CsCuBrF₂ (Cmcm, No. 63) / DFT-r2SCAN / electron effective mass for density of states calculations 5.4 m_0 / effective density of states in the conduction band at 300 K 3.2e+20 cm^-3 / energy of the next same-spin conduction band above the lowest conduction band 4.50 eV / mh* 1.1 m_0 / hole density-of-states effective mass 4.0 m_0 / valence band effective density of states Nv at 300 K 2e+20 cm^-3
GaP3O9 (Cc) / DFT-r2SCAN / electron effective mass for density of states calculations 0.54 m_0 / effective density of states in the conduction band at 300 K 9.9e+18 cm^-3 / energy of the next conduction band above the lowest one 1.64 eV / mh* 6.4 m_0 / hole density-of-states effective mass 9.5 m_0 / valence band effective density of states Nv at 300 K 7.3e+20 cm^-3
K2UI2Br4 (C2/m) / r2SCAN+U / electron effective mass for density of states calculations 8.8 m_0 / effective density of states in the conduction band at 300 K 6.6e+20 cm^-3 / energy of the next same-spin conduction band above the lowest conduction band 0.04 eV / mh* 11 m_0 / hole density-of-states effective mass 6.8 m_0 / valence band effective density of states Nv at 300 K 4.5e+20 cm^-3
Tl2B4O7 (P-1) / DFT-r2SCAN / electron effective mass for density of states calculations 6.1 m_0 / effective density of states in the conduction band at 300 K 3.8e+20 cm^-3 / energy of the next conduction band above the lowest one 0.01 eV / mh* 3.0 m_0 / hole density-of-states effective mass 2.8 m_0 / valence band effective density of states Nv at 300 K 1.2e+20 cm^-3
YSc2AlS6 (R3) / DFT-r2SCAN / electron effective mass for density of states calculations 3.9 m_0 / effective density of states in the conduction band at 300 K 1.9e+20 cm^-3 / energy of the next conduction band above the lowest one 0.19 eV / mh* 0.89 m_0 / hole density-of-states effective mass 0.99 m_0 / valence band effective density of states Nv at 300 K 2.5e+19 cm^-3
C₁₂H₁₇BrO₂ (P1̄, No. 2) / r2SCAN+rVV10 / electron effective mass for density of states calculations 12 m_0 / effective density of states in the conduction band at 300 K 9.8e+20 cm^-3 / energy of the next conduction band above the lowest one 0.04 eV / mh* 38 m_0 / hole density-of-states effective mass 11 m_0 / valence band effective density of states Nv at 300 K 9.7e+20 cm^-3
Sn₂SiSe₄ (P2₁/m, No. 11) / r2SCAN+rVV10 / electron effective mass for density of states calculations 0.66 m_0 / effective density of states in the conduction band at 300 K 1.4e+19 cm^-3 / energy of the next conduction band above the lowest one 0.55 eV / mh* 0.46 m_0 / hole density-of-states effective mass 0.74 m_0 / valence band effective density of states Nv at 300 K 1.6e+19 cm^-3
Yb(OH)2Cl (P21/m) / r2SCAN+rVV10 / electron effective mass for density of states calculations 30 m_0 / effective density of states in the conduction band at 300 K 4.1e+21 cm^-3 / energy of the next same-spin conduction band above the lowest conduction band 4.71 eV / mh* 2.1 m_0 / in-plane hole mass 1.7 m_0 / hole density-of-states effective mass 3.0 m_0
Y₃Ag₃SnS₈ (R3̄m, No. 166) / DFT-r2SCAN / electron effective mass for density of states calculations 0.58 m_0 / effective density of states in the conduction band at 300 K 1.1e+19 cm^-3 / energy of the next conduction band above the lowest one 1.79 eV / mh* 0.66 m_0 / hole density-of-states effective mass 1.9 m_0 / valence band effective density of states Nv at 300 K 6.7e+19 cm^-3
ZnIrTeO₆ (P3̄1c, No. 163) / DFT-r2SCAN / electron effective mass for density of states calculations 11 m_0 / effective density of states in the conduction band at 300 K 8.9e+20 cm^-3 / energy of the next same-spin conduction band above the lowest conduction band 0.00 eV / mh* 2.8 m_0 / hole density-of-states effective mass 8.0 m_0 / valence band effective density of states Nv at 300 K 5.6e+20 cm^-3
Na₂C₃O₂ (C2/c, No. 15) / DFT-r2SCAN / electron effective mass for density of states calculations 3.4 m_0 / effective density of states in the conduction band at 300 K 1.6e+20 cm^-3 / energy of the next conduction band above the lowest one 0.65 eV / mh* 20 m_0 / hole density-of-states effective mass 25 m_0 / valence band effective density of states Nv at 300 K 3.2e+21 cm^-3
FeGaCl6 (Cm) / r2SCAN+U+rVV10 / electron effective mass for density of states calculations 19 m_0 / effective density of states in the conduction band at 300 K 2e+21 cm^-3 / energy of the next same-spin conduction band above the lowest conduction band 0.00 eV / mh* 7.2 m_0 / hole density-of-states effective mass 11 m_0 / valence band effective density of states Nv at 300 K 9.3e+20 cm^-3
PaPuO₄ (I4₁/amd, No. 141) / DFT-r2SCAN / electron effective mass for density of states calculations 4.5 m_0 / effective density of states in the conduction band at 300 K 2.4e+20 cm^-3 / energy of the next same-spin conduction band above the lowest conduction band 0.05 eV / energy separation to the opposite-spin conduction band minimum 0.25 eV / mh* 8.7 m_0 / hole density-of-states effective mass 12 m_0
Tl₂CeYS₄ (P2/m, No. 10) / r2SCAN+rVV10 / electron effective mass for density of states calculations 4.9 m_0 / effective density of states in the conduction band at 300 K 2.8e+20 cm^-3 / energy of the next same-spin conduction band above the lowest conduction band 0.00 eV / energy separation to the opposite-spin conduction band minimum 0.07 eV / mh* 44 m_0 / hole density-of-states effective mass 12 m_0
SrPdO₃ (R3̄c, No. 167) / DFT-r2SCAN / electron effective mass for density of states calculations 5.7 m_0 / effective density of states in the conduction band at 300 K 3.4e+20 cm^-3 / energy of the next conduction band above the lowest one 0.31 eV / mh* 1.8 m_0 / hole density-of-states effective mass 5.5 m_0 / valence band effective density of states Nv at 300 K 3.2e+20 cm^-3
C12H14Br2N2O4Zn (P-1) / r2SCAN+rVV10 / electron effective mass for density of states calculations 10 m_0 / effective density of states in the conduction band at 300 K 8.5e+20 cm^-3 / energy of the next conduction band above the lowest one 0.07 eV / mh* 11 m_0 / hole density-of-states effective mass 14 m_0 / valence band effective density of states Nv at 300 K 1.4e+21 cm^-3
MnFeF₄ (P2₁/c, No. 14) / r2SCAN+U / electron effective mass for density of states calculations 0.53 m_0 / effective density of states in the conduction band at 300 K 9.6e+18 cm^-3 / energy of the next same-spin conduction band above the lowest conduction band 0.63 eV / mh* 22 m_0 / hole density-of-states effective mass 19 m_0 / valence band effective density of states Nv at 300 K 2.1e+21 cm^-3
KLiWF6 (C2/c) / r2SCAN+U / electron effective mass for density of states calculations 21 m_0 / effective density of states in the conduction band at 300 K 2.5e+21 cm^-3 / energy of the next same-spin conduction band above the lowest conduction band 0.00 eV / energy separation to the opposite-spin conduction band minimum 1.01 eV / mh* 38 m_0 / hole density-of-states effective mass 12 m_0
beta-Cs₂I₄O₁₁ / DFT-r2SCAN / electron effective mass for density of states calculations 5.9 m_0 / effective density of states in the conduction band at 300 K 3.6e+20 cm^-3 / energy of the next conduction band above the lowest one 0.00 eV / mh* 2.5 m_0 / hole density-of-states effective mass 2.7 m_0 / valence band effective density of states Nv at 300 K 1.1e+20 cm^-3
K₃HBr₂ (P3̄m1, No. 164) / r2SCAN+rVV10 / electron effective mass for density of states calculations 0.43 m_0 / effective density of states in the conduction band at 300 K 7.2e+18 cm^-3 / energy of the next conduction band above the lowest one 1.39 eV / mh* 6.9 m_0 / hole density-of-states effective mass 11 m_0 / valence band effective density of states Nv at 300 K 9.3e+20 cm^-3
CsK₂In₃Br₆ (C2/m, No. 12) / r2SCAN+rVV10 / electron effective mass for density of states calculations 0.98 m_0 / effective density of states in the conduction band at 300 K 2.4e+19 cm^-3 / energy of the next conduction band above the lowest one 0.67 eV / mh* 1.3 m_0 / hole density-of-states effective mass 2.3 m_0 / valence band effective density of states Nv at 300 K 8.8e+19 cm^-3
Cs₂NpNb₃O₁₂ (R3̄m, No. 166) / DFT-r2SCAN / electron effective mass for density of states calculations 38 m_0 / effective density of states in the conduction band at 300 K 5.8e+21 cm^-3 / energy of the next conduction band above the lowest one 0.47 eV / mh* 2.8 m_0 / hole density-of-states effective mass 7.4 m_0 / valence band effective density of states Nv at 300 K 5.1e+20 cm^-3
Bi2Mo3O12 (C2/c) / DFT-r2SCAN / electron effective mass for density of states calculations 7.4 m_0 / effective density of states in the conduction band at 300 K 5.1e+20 cm^-3 / energy of the next conduction band above the lowest one 0.00 eV / mh* 1.5 m_0 / hole density-of-states effective mass 1.6 m_0 / valence band effective density of states Nv at 300 K 5.3e+19 cm^-3
Gd₃YO₆ (Cmc2₁, No. 36) / DFT-r2SCAN / electron effective mass for density of states calculations 3.3 m_0 / effective density of states in the conduction band at 300 K 1.5e+20 cm^-3 / energy of the next same-spin conduction band above the lowest conduction band 0.05 eV / mh* 3.4 m_0 / hole density-of-states effective mass 3.0 m_0 / valence band effective density of states Nv at 300 K 1.3e+20 cm^-3
NbO2 (P21/c) / DFT-r2SCAN / electron effective mass for density of states calculations 6.1 m_0 / effective density of states in the conduction band at 300 K 3.7e+20 cm^-3 / energy of the next conduction band above the lowest one 0.00 eV / mh* 3.9 m_0 / hole density-of-states effective mass 6.1 m_0 / valence band effective density of states Nv at 300 K 3.8e+20 cm^-3
La₂Ni₂O₅ (C2/c, No. 15) / r2SCAN+U / electron effective mass for density of states calculations 2.9 m_0 / effective density of states in the conduction band at 300 K 1.2e+20 cm^-3 / energy of the next same-spin conduction band above the lowest conduction band 0.08 eV / mh* 3.4 m_0 / hole density-of-states effective mass 4.0 m_0 / valence band effective density of states Nv at 300 K 2e+20 cm^-3
NpO(PO4) (Pnma) / DFT-r2SCAN / electron effective mass for density of states calculations 12 m_0 / effective density of states in the conduction band at 300 K 1e+21 cm^-3 / energy of the next same-spin conduction band above the lowest conduction band 0.00 eV / mh* 16 m_0 / hole density-of-states effective mass 22 m_0 / valence band effective density of states Nv at 300 K 2.6e+21 cm^-3
NpTa₂N₅ (Cmcm, No. 63) / DFT-r2SCAN / electron effective mass for density of states calculations 3.5 m_0 / effective density of states in the conduction band at 300 K 1.6e+20 cm^-3 / energy of the next same-spin conduction band above the lowest conduction band 0.01 eV / mh* 1.6 m_0 / hole density-of-states effective mass 2.5 m_0 / valence band effective density of states Nv at 300 K 1e+20 cm^-3
Tl₂O (R3̄m, No. 166) / r2SCAN+rVV10 / electron effective mass for density of states calculations 0.80 m_0 / effective density of states in the conduction band at 300 K 1.8e+19 cm^-3 / energy of the next conduction band above the lowest one 0.18 eV / mh* 0.40 m_0 / hole density-of-states effective mass 3.9 m_0 / valence band effective density of states Nv at 300 K 1.9e+20 cm^-3
Li₄AlOsO₆ (C2, No. 5) / DFT-r2SCAN / electron effective mass for density of states calculations 17 m_0 / effective density of states in the conduction band at 300 K 1.8e+21 cm^-3 / energy of the next same-spin conduction band above the lowest conduction band 0.03 eV / mh* 5.1 m_0 / hole density-of-states effective mass 5.3 m_0 / valence band effective density of states Nv at 300 K 3e+20 cm^-3
BaS₂ (C2/c, No. 15) / r2SCAN+rVV10 / electron effective mass for density of states calculations 2.4 m_0 / effective density of states in the conduction band at 300 K 9.3e+19 cm^-3 / energy of the next conduction band above the lowest one 0.12 eV / mh* 1.9 m_0 / hole density-of-states effective mass 5.0 m_0 / valence band effective density of states Nv at 300 K 2.8e+20 cm^-3
GeH4 (P212121) / r2SCAN+rVV10 / electron effective mass for density of states calculations 0.51 m_0 / effective density of states in the conduction band at 300 K 9.2e+18 cm^-3 / energy of the next conduction band above the lowest one 0.69 eV / mh* 3.6 m_0 / hole density-of-states effective mass 8.6 m_0 / valence band effective density of states Nv at 300 K 6.3e+20 cm^-3